Calculated properties

* Cu2CoO3 [Pmmn]: DFT-r2SCAN net moment 0.3 μB/atom